First-principles data

DD-PBE0 on HSE06 geometries predicts that Cd on In's site next to Cd on In's site in zinc-blende InP (space group F-43m) (charge -1, spin 1/2, about C2v symmetry) (remark: probably depends on the cell's size) has a net spin magnetization summed over all Cd sites of 0.05 electrons, a net spin magnetization summed over all In sites of 0.03 electrons and a net spin magnetization summed over all P sites of 0.92 electrons.